{"formula": "TiCoGe", "sg": "Pnma", "xc": "LDA", "remark": "doubtful: it includes the strain energy of another functional's geometry", "formation energy per atom [eV/atom]": -0.70}
{"formula": "HfMo2CrN4", "sg": "Pm", "xc": "PBEsol+DMFT", "highest long-lived on-site d-electron moment in the paramagnetic (PM) phase [μB]": 2.486, "highest instantaneous on-site magnetic moment of the d electrons [μB]": 2.817}
{"formula": "SiC2N4", "sg": "Pn-3m", "case": "Ni substitutional on C (NiC), 1 of 16 replaced", "xc": "PBEsol", "substitutional energy [eV]": 4.21}
{"formula": "WMoS4", "case": "neutral S on the Mo site (SMo) in a sheet, 24-atom supercell", "xc": "LDA", "IP [eV]": 5.54}